DFT results

Within r2SCAN meta-GGA, KBi2NbO6 in C2/m (remark: doubtful) is found to have a conduction-band effective mass of 1.65 m_0.
Within HSE06 hybrid DFT, CaRuCoAs2 in I-4m2 (remark: doubtful: it relaxed to a cell whose proportions differ from the given one's by over 8%) is found to have an incompressibility of 108 GPa.